| Compound | Symmetry | Method | Result |
|---|---|---|---|
| intermetallic BaPb₃ | R-3m | r²SCAN | lowest plasmon energy ħω_pl 9.87 eV; hyperbolic spectral bandwidth Δ(ħω) 0.00 eV |
| CdIn5Ga4 | P4/mmm | r²SCAN | lowest plasmon energy ħω_pl 11.67 eV |